Calculated properties

PBE+D3(BJ) run on BiSbS2I2 in Pmn2_1 finished: longest Bi bond length in the first coordination shell = 2.770 Å
PBEsol run on ZrNbCN in R3m, on the lattice of TiNbCN finished: mean nearest-neighbour distance = 2.151 Å, mean distance between the zirconium site and the 6 closest atoms = 2.194 Å
PBE run on SnSi7C8 in P3m1, +3% shear strain between [0001] and [1-100] finished: mean nearest-neighbour distance = 1.904 Å, shortest C–neighbor distance in the first coordination shell = 1.849 Å, longest C bond length in the first coordination shell = 2.058 Å
WC run on HfTi3Si2Ge2 in Pmm2 finished: cell volume per atom = 15.8 Å3/atom
PBE run on ZnNiTi2O6 in R3 finished: largest single-site spin moment (m_max) = 1.535 μB
PBE run on Nb2W2S5TeSe2 in Pm, strained +1.12% in shear between [010] and [100] finished: theoretical Eg = 0.00 eV
WC run on TaS2, free-standing 2D crystal, in-plane strain: +1.5%, biaxial (remark: without LO-TO splitting) finished: maximum zone-center phonon frequency (no LO-TO splitting) = 389 cm-1
LDA run on Sn3ZrSe6Te2 in Pm finished: theoretical Eg = 0.00 eV
PBEsol run on TiMoN2 in P-3m1, at 10 GPa finished: volumetric change = -2.792 %
AM05 run on TiSi3O8 in P3m1 finished: heat of formation = -2.78 eV per atom
SevenNet-0 (machine-learned potential) run on AgAl in P-6m2, -1% biaxial strain in the (0001) plane finished: energy relative to the unstrained structure = 1.011 meV per atom, mean biaxial stress (tension positive) = -0.964 GPa
PBEsol run on WRe7 in Pmmm, ε_[100] = +1.5%, uniaxial finished: a = 2.795 Å, cell parameter along the b axis = 5.495 Å, lattice constant c = 7.744 Å, mass density = 20.77 g/cm3, mean nearest-neighbour distance = 2.725 Å, shortest W–neighbor distance in the first coordination shell = 2.747 Å
rev-vdW-DF2 run on CaSnZnO3 in P4mm finished: cell volume per atom = 15.6 Å3/atom
PBEsol run on CrMoN2 in P-3m1, P-3m1 order with 12% unlike pairs (remark: doubtful: it includes the strain energy of another functional's geometry) finished: E − E(P3m1 order, 12% unlike pairs) = 1.016 meV per atom
PBE run on CdZnBr4, free-standing 2D crystal finished: average in-plane Young's modulus Y2D = 24.47 N/m
PBEsol run on AuInSn2 in P4mm, (001) plane strained biaxially by +0.5% finished: mean biaxial stress (tension positive) = 0.324 GPa
PBE run on YScAl2N4 in Cmmm, 8 GPa finished: a = 6.249 Å, cell parameter along the b axis = 8.823 Å, lattice constant c = 3.121 Å, mass density = 4.705 g/cm3, mean nearest-neighbour distance = 2.181 Å, shortest Al–neighbor distance in the first coordination shell = 2.207 Å
r2SCAN run on Pt2SnSi in Pmn2_1, (001) plane strained biaxially by +1% finished: a = 3.637 Å, cell parameter along the b axis = 6.352 Å, lattice constant c = 6.049 Å, mass density = 12.76 g/cm3, mean nearest-neighbour distance = 2.535 Å, shortest Pt–neighbor distance in the first coordination shell = 2.451 Å
LDA run on Hf3Cu4Ge2 in P-62m finished: DOS within ~0.2 eV of EF = 0.316 states/eV per atom
r2SCAN run on CsGaF4 in I-4m2 finished: harmonic mean of the directional hole effective masses = 5.620 m_0, Hill-averaged shear modulus GH = 8.56 GPa, modulus of elasticity (Hill average) = 22.28 GPa, c11 = 35.74 GPa, c12 = 8.52 GPa
PBE+D3(BJ) run on BiVAs2Cl2 in Pm finished: DOS within ~0.2 eV of EF = 0.523 states/eV per atom, degree of spin polarisation around EF = 22.91 %, largest single-site spin moment (m_max) = 1.669 μB
PW91 run on LiMg2 in P63/mmc, +2% uniaxial strain along [0001] finished: cell volume per atom = 22.2 Å3/atom
r2SCAN run on TaNbSi2C4 in P3m1, P3m1-type order, 20% pairs of dissimilar atoms (remark: doubtful: it includes the strain energy of another functional's geometry) finished: E − E(P3m1 order, 40% unlike pairs) = -96.23 meV per atom
rev-vdW-DF2 run on AuTlI4 in P2_1/c finished: a = 8.251 Å, cell parameter along the b axis = 4.866 Å, lattice constant c = 13.85 Å, mass density = 6.315 g/cm3, mean nearest-neighbour distance = 2.803 Å, lattice angle β of the conventional cell = 120.7 degrees
PBEsol run on Ta3NbCo8 in R3m, in the ferromagnetic phase finished: a = 4.693 Å, lattice constant c = 22.99 Å, mass density = 12.58 g/cm3, mean nearest-neighbour distance = 2.473 Å
PBEsol run on Zr4CP4 in I4/mmm, (001) plane strained biaxially by +0.75% finished: ε⊥ (normal to the (001) plane) = -0.948 %
PBE run on Sc3Fe4Ge2Si2 in Immm finished: cell volume per atom = 15.1 Å3/atom
PBE+SOC run on hcp Ta in P6_3/mmc finished: DOS within ~0.2 eV of EF = 1.339 states/eV per atom, Fermi-surface average of vF = 4.552 10⁵ m/s
r2SCAN run on Pb2HfSnO6 in P4/mmm (remark: doubtful: it includes the strain energy of another functional's geometry) finished: heat of formation = -2.25 eV per atom
HSE06@PBE run on GaTe, free-standing 2D crystal finished: theoretical Eg = 2.13 eV
LDA run on W3Hf5Si6Ge2 in Pmm2 finished: theoretical Eg = 0.00 eV
MACE-MPA-0 (machine-learned potential) run on MgZnO2 in P3m1 finished: cell volume per atom = 12.3 Å3/atom